gaseous SiEtCl (name: chloro(ethyl)silicon) was studied in G0W0@ωB97X-D3(BJ)//ωB97X-D3(BJ) (remark: not checked against measurements), where its ionisation energy of occupied level 9, counted from the highest, degenerate levels grouped equals 20.8 eV, its ionisation energy of occupied level 10, counted from the highest, degenerate levels grouped equals 24.4 eV and its ionisation energy of occupied level 11, counted from the highest, degenerate levels grouped equals 25.1 eV.